Computed values

Crystal & Case & Functional & Remark & Quadrupole coupling eQVzz/h of ¹⁰¹Ru [MHz] \\
\hline
rutile (titania) & Ru-for-Ti substitution (Ru_Ti), charge 0, spin 1, about D2h symmetry, nucleus: Ru with 6 O at 1.94 to 2.00 Å, part of the defect and with the most spin & r2SCAN on HSE06 geometries & not checked against measurements & 132 \\